Simulation summary

- 2H-AlN, pair made of Al-site Ti and Al-site Zn, charge +1, spin 1/2, about Cs symmetry, nucleus: Al with 4 N at 1.87 to 1.90 Å, 1.9 Å from the atom with the most spin, mean of 2 alike: PBEsol on HSE06 geometries quadrupole coupling constant C$_{Q}$(²⁷Al) 4.11 MHz, ∫(ρ↑ − ρ↓) dV over the atom's Voronoi cell 0.000 electrons
- alpha-Al$_{2}$O$_{3}$, Al-site Hg, charge +1, spin 1, about C3 symmetry, nucleus: Al with 6 O at 1.84 to 1.98 Å, 3.27 Å from the atom with the most spin, mean of 3 alike: DD-PBE0 on HSE06 geometries quadrupole coupling constant C$_{Q}$(²⁷Al) 2.64 MHz, ∫(ρ↑ − ρ↓) dV over the atom's Voronoi cell -0.001 electrons